r2SCAN+rVV10 predicts that the reaction O-H* + Y(MeCp)3 → O-Y(MeCp)2* + MeCpH (first ligand exchange) on low-cristobalite SiO2(101) with 4.9 single silanol groups per square nanometre (1.63 nm² cell) has a ZPE(TS) − ZPE(adsorbed state) of -0.15 eV, a difference in zero-point energy between the transition state and the separated reactants of -0.12 eV, a ΔZPE_ads before reaction of 0.03 eV and a ΔE_ZPE of the overall reaction, from separated reactants to separated products of -0.04 eV.

r2SCAN-D4//ωB97X-D3(BJ) gives the gas-phase ion-pair formation e⁻ + Ge(hmds) → Ge⁻ + hmds⁺ (rearranged) + e⁻ (hmds: bis(trimethylsilyl)amido) (remark: not checked against measurements) a 0 K thermochemical limit for the reaction of 8.01 eV.

harmonic transition-state theory on RPBE//rev-vdW-DF2 gives the decomposition of surface-bound CH3CH2OH to surface-bound CH3CH2O and hydrogen adatom on Cu(111) (remark: the reactant is unbound in this method, so this means little) a lg(k_fwd/s⁻¹) at 200 °C of 0.8, a lg(k_fwd/s⁻¹) at 300 °C of 2.9 and a lg(k_fwd/s⁻¹) at 400 °C of 4.4.

one-shot HSE06 on r2SCAN+rVV10 orbitals and geometries gives a polar o-phase (Pca21) HfO2 (100) film with 6 layers of metal ions and vacuum on both sides (polar axis c, with 2 × (O replaced by 2 F) on each face per 25 Å² cell) (remark: this method missed its lab check; the k-mesh can miss a band edge) an IP (bulk VBM, average of both sides) of 10.21 eV.

B3LYP-D4/C-PCM gives the first transition state in the aqueous cleavage of the Si-F bond of Si(OSiH3)3-F (a cluster model of fluorinated SiO2) by acid hydrolysis with H3O⁺ (3 further explicit waters, etchant at 1 mol/L, associative path; at this point: Si-O forms) a Si–F(leaving group) distance of 1.655 Å, a magnitude of the unstable-mode frequency of 111 cm⁻¹, a silicon–oxygen separation along the forming bond of 2.341 Å and an angle between the forming bond and the leaving-group bond of 179 degrees.

r2SCAN meta-GGA predicts that an O atom (bonded to 2 Ga and 2 Zn; 3.49 Å from the defect) at an O vacancy (charge +2; the missing O was bonded to 1 Ga and 2 Zn; nearest metals Zn at 2.6 Å, Zn at 2.8 Å, Zn at 2.9 Å, Ga at 2.9 Å and Ga at 3.5 Å) in a-InGaZnO4 (remark: such values missed their lab check; a learned potential made the glass) has a ¹⁷O C_Q of 3.28 MHz and a quadrupolar asymmetry of 0.42.

ωB97M-V with measured sublimation enthalpies and rev-vdW-DF2's formation energy of the solid gives the reaction MoCl5(g) + 2 SiCl4(g) + 13/2 H2(g) → MoSi2(s) + 13 HCl(g) (remark: this method missed its lab check) a 298 K reaction enthalpy of 3.57 eV.

r2SCAN meta-GGA predicts that one N atom replacing one O atom in amorphous In-Ga oxide (In:Ga atomic ratio 1:2) (at an O site originally bonded to Ga at 1.83 Å, In at 2.06 Å, In at 2.15 Å) (remark: a learned potential made the glass; not checked against measurements, and a related check on crystals missed; a single hole may be bound too weakly; one site in one model) has a (+/0) level's depth below the conduction band minimum of 0.25 eV, a (0/-) level's depth below the conduction band minimum of 1.20 eV, a (+/0) level relative to the valence band maximum of 1.58 eV and a (0/-) level relative to the valence band maximum of 0.63 eV.

r2SCAN meta-GGA gives a vacancy–Si defect pair (V(N)–Si(N)) in β-Si3N4 (P63/m, no. 176) (on the N site with 3 Si neighbours at a mean 1.73 Å and the N site with 3 Si neighbours at a mean 1.74 Å, net spin 1 μB at charge +1 and 0 μB at charge 0, in a metastable form at charge +1) (remark: such barriers missed their lab check, and real ones can be far lower) a classical hole trapping barrier from configuration-coordinate potential energy curves, defect charge 0 before capture of 0.02 eV and a ΔE_b for h⁺ capture (Marcus), initial charge state 0 of 0.00 eV.

r2SCAN meta-GGA gives a Ga atom (bonded to 4 O at 1.81 to 1.87 Å) in amorphous 10:1:1 indium-gallium-zinc oxide (defect-free, quenched sample 4) (remark: such values missed their lab check; a learned potential made the glass) a ⁷¹Ga C_Q of 8.1 MHz and a quadrupolar asymmetry of 0.68.

HSE06 on r2SCAN geometries gives an O atom (bonded to 4 In; 2.63 Å from the defect) at an O vacancy (charge +2; the missing O was bonded to 2 In and 2 Ga; nearest metals In at 2.2 Å, Ga at 2.4 Å, In at 2.5 Å, Ga at 2.6 Å and Ga at 3.4 Å) in a-InGaO (In:Ga = 3:1) (remark: such values missed their lab check; a learned potential made the glass; includes a lasting rearrangement of the glass) a ¹⁷O C_Q of -1.52 MHz.

LAK on r2SCAN geometries predicts that an O atom (of a hydroxyl; neighbours In at 2.12 Å (which has 5 O), In at 2.31 Å (6 O); H at 0.979 Å; 0.98 Å from the defect) at interstitial H (charge +1; as a hydroxyl; nearest metals In at 2.5 Å, Ga at 2.6 Å, In at 2.7 Å, In at 2.7 Å and In at 2.8 Å) in amorphous In-Ga-Zn oxide (In:Ga:Zn = 3:1:1) (remark: such values missed their lab check; a learned potential made the glass) has a ¹⁷O C_Q of -5.56 MHz and a quadrupolar asymmetry of 0.44.